First-principles data

monoclinic Hf₀.₅Zr₀.₅O₂, space group P21/c, doped with praseodymium (6.25% of cation sites) and containing 1.56% compensating oxygen vacancies, stress-free, one quasi-random Hf15Zr15Pr2O63 cell by DFT (LDA) => mean static relative permittivity at constant strain 18.6, smallest eigenvalue of the static εr tensor at zero strain change 15.4, middle principal static relative permittivity at fixed strain 19.3, largest principal low-frequency dielectric constant, clamped (fixed strain) 21.0
perovskite-phase BaTiO₃ with 1 tungsten substituted for titanium and 1 barium vacancy for every 8 formula units, lowest arrangement found, stress-free, space group R3m, pseudocubic axes a ≤ b ≤ c, single domain at 0 K and fixed strain by r2SCAN+rVV10 with PBEsol's Born charges and ε∞ (remark: this method missed its lab check; the cell is polar, so this may be a frozen ferroelectric's response) => ⟨εs⟩ 113, εa(0) 113, static permittivity in the b direction 113, εc(0) 113
perovskite-type BaTiO₃ in which indium replaces 1 of the titanium atoms and fluorine replaces 1 of the oxygen atoms in 8 formula units, lowest arrangement found, stress-free, space group P1, pseudocubic axes a ≤ b ≤ c, single domain at 0 K and fixed strain by r2SCAN+rVV10 with PBEsol's Born charges and ε∞ (remark: this method missed its lab check; the cell is polar, so this may be a frozen ferroelectric's response) => ⟨εs⟩ 34.8, εa(0) 41.4, static permittivity in the b direction 30.7, εc(0) 32.3
perovskite BaZrO₃ with 1 Bi and 1 Na both substituting for Ba per 8 formula units, lowest arrangement found, stress-free, space group Pm, pseudocubic axes a ≤ b ≤ c, single domain at 0 K and fixed strain by DFT (LDA) (remark: the same calculation in r2SCAN+rVV10 missed its lab check; the cell is polar, so this may be a frozen ferroelectric's response) => ⟨εs⟩ 44.6, εa(0) 40.5, static permittivity in the b direction 47.9, εc(0) 45.3
perovskite (SrZrO₃)_8 containing 1 substitutional Si at Zr positions, stress-free, space group R-3, pseudocubic axes a ≤ b ≤ c, single domain at 0 K and fixed strain by r2SCAN+rVV10 with PBEsol's Born charges and ε∞ (remark: this method missed its lab check) => ⟨εs⟩ 44.9, εa(0) 44.9, static permittivity in the b direction 44.9, εc(0) 44.9
(Zn, W) co-doped anatase TiO₂ (1 Zn_Ti + 1 W_Ti in 16 f.u.), lowest arrangement found, stress-free, space group Pmm2, the ideal anatase cell's axes a ≤ b, single domain at 0 K and fixed strain by DFT (LDA) (remark: the same calculation in r2SCAN+rVV10 missed its lab check) => ⟨εs⟩ 42.8, εa(0) 59.1, static permittivity in the b direction 44.6, εc(0) 24.7
monoclinic (P21/c) HfO2 with Sr on 3.12% of the cation sites, compensating vacancies on 1.56% of the O sites and uncompensated vacancies on 3.12% of the O sites, stress-free, one quasi-random Hf31SrO61 cell by DFT (LDA) (remark: not checked against measurements) => mean static relative permittivity at constant strain 18.4, average ion-clamped dielectric constant ε∞ 5.70, smallest eigenvalue of the static εr tensor at zero strain change 15.1, middle principal static relative permittivity at fixed strain 18.8, largest principal low-frequency dielectric constant, clamped (fixed strain) 21.2
perovskite (KTaO₃)_8 containing 2 substitutional Nb at Ta positions, one quasi-random cell, stress-free, space group Cm, pseudocubic axes a ≤ b ≤ c, single domain at 0 K and fixed strain by r2SCAN+rVV10 with PBEsol's Born charges and ε∞ (remark: this method missed its lab check; functionals disagree over twofold along one direction; functionals disagree on how polar it is; the cell is polar, so this may be a frozen ferroelectric's response; the soft mode is very sensitive to the pseudopotentials) => ⟨εs⟩ 217, εa(0) 249, static permittivity in the b direction 249, εc(0) 153